With r²SCAN+SOC, we obtain for Pb substituting for Ga in TaPt9Ga2 (P4/mmm) (1 in 8) (remark: doubtful: it includes the strain energy of another functional's geometry) an energy of substitution of 1.70 eV.

With SevenNet-0 (machine-learned potential), we obtain for La4CoBiSb (Amm2) a volume of 30.4 Å³/atom.

Calculations on the (101) surface of Tl2PtCl4Br2 (I4/mmm, no. 139) (5.7 Å thin film) with HSE06 yield a calculated minimum direct band gap of 2.950 eV.

Calculations on the (11-20) surface of CdS (R3m, no. 160) (4.1 Å thin film) with r2SCAN yield an IP of 6.34 eV. As measured, CdS (phase not stated) has an ionisation energy of 7.26 eV (photothreshold).